Computed values

r2SCAN+rVV10 run on 3R-NbSe2 (remark: the magnetic order is undecided) finished: maximum on-site magnetic moment = 0.54 μB, saturation magnetization = 0.15 T, abs((N_↑ − N_↓)/(N_↑ + N_↓)) at E_F = 70 %, lowest energy among non-FM spin configurations, referenced to FM = 1 meV per magnetic atom